First-principles data

Compound  Space group  Functional  Effective mass of electrons [m_0]
NaLiCu2S2  Imm2, #44  TASK  0.26